Computed values

According to r2SCAN, BaCa₃Pt (Pm-3m) has an intensity reflection coefficient at 450 nm of 48 %, an intensity reflection coefficient at 550 nm of 46 %, an intensity reflection coefficient at 633 nm of 53 % and an intensity reflection coefficient at 650 nm of 54 %. According to r2SCAN, RhPb (P6/mmm) has an intensity reflection coefficient at 450 nm of 46 %, an intensity reflection coefficient at 550 nm of 58 %, an intensity reflection coefficient at 633 nm of 61 % and an intensity reflection coefficient at 650 nm of 62 %. According to r2SCAN, Sc₃Zn₄Sn₂ (C2/m) has an intensity reflection coefficient at 450 nm of 46 %, an intensity reflection coefficient at 550 nm of 48 %, an intensity reflection coefficient at 633 nm of 51 % and an intensity reflection coefficient at 650 nm of 51 %. At the r2SCAN level, Zr₂CuAs₄ (P-4m2) shows an intensity reflection coefficient at 450 nm of 49 %, an intensity reflection coefficient at 550 nm of 54 %, an intensity reflection coefficient at 633 nm of 56 % and an intensity reflection coefficient at 650 nm of 58 %. At the r2SCAN level, Cu₃HfS₄ (Amm2) shows an intensity reflection coefficient at 450 nm of 35 %, an intensity reflection coefficient at 550 nm of 33 %, an intensity reflection coefficient at 633 nm of 27 % and an intensity reflection coefficient at 650 nm of 26 %. According to r2SCAN, TaV2PtN (P4/mmm) has an intensity reflection coefficient at 450 nm of 54 %, an intensity reflection coefficient at 550 nm of 55 %, an intensity reflection coefficient at 633 nm of 53 % and an intensity reflection coefficient at 650 nm of 53 %. At the r2SCAN level, Ti₆RuRh₅ (Immm) shows an intensity reflection coefficient at 450 nm of 49 %, an intensity reflection coefficient at 550 nm of 45 %, an intensity reflection coefficient at 633 nm of 45 % and an intensity reflection coefficient at 650 nm of 45 %. According to r2SCAN, La4Ni2N (C2/m) has an intensity reflection coefficient at 450 nm of 46 %, an intensity reflection coefficient at 550 nm of 50 %, an intensity reflection coefficient at 633 nm of 51 % and an intensity reflection coefficient at 650 nm of 51 %. At the r2SCAN level, Ba₃Pt₃Zn₂ (Cmcm) shows an intensity reflection coefficient at 450 nm of 41 %, an intensity reflection coefficient at 550 nm of 42 %, an intensity reflection coefficient at 633 nm of 44 % and an intensity reflection coefficient at 650 nm of 45 %. According to r2SCAN, CaAg₄Zn (Pmma) has an intensity reflection coefficient at 450 nm of 75 %, an intensity reflection coefficient at 550 nm of 81 %, an intensity reflection coefficient at 633 nm of 83 % and an intensity reflection coefficient at 650 nm of 83 %. At the r2SCAN level, Nb₄CoAs (P4/mcc) shows an intensity reflection coefficient at 450 nm of 56 %, an intensity reflection coefficient at 550 nm of 58 %, an intensity reflection coefficient at 633 nm of 59 % and an intensity reflection coefficient at 650 nm of 60 %. At the r2SCAN level, LaSn (Cmcm) shows an intensity reflection coefficient at 450 nm of 44 %, an intensity reflection coefficient at 550 nm of 44 %, an intensity reflection coefficient at 633 nm of 46 % and an intensity reflection coefficient at 650 nm of 46 %. At the r2SCAN level, HfCoB₄ (Pbam) shows an intensity reflection coefficient at 450 nm of 39 %, an intensity reflection coefficient at 550 nm of 43 %, an intensity reflection coefficient at 633 nm of 48 % and an intensity reflection coefficient at 650 nm of 50 %. According to r2SCAN, Y₂Sc₃ (I4/mmm) has an intensity reflection coefficient at 450 nm of 44 %, an intensity reflection coefficient at 550 nm of 50 %, an intensity reflection coefficient at 633 nm of 54 % and an intensity reflection coefficient at 650 nm of 56 %. At the r2SCAN+rVV10 level, AgCdSb (F-43m) shows an intensity reflection coefficient at 450 nm of 65 %, an intensity reflection coefficient at 550 nm of 66 %, an intensity reflection coefficient at 633 nm of 52 % and an intensity reflection coefficient at 650 nm of 51 %. At the r2SCAN level, Ca₇Sn₂GeN₂ (Cmmm) shows an intensity reflection coefficient at 450 nm of 41 %, an intensity reflection coefficient at 550 nm of 39 %, an intensity reflection coefficient at 633 nm of 38 % and an intensity reflection coefficient at 650 nm of 37 %.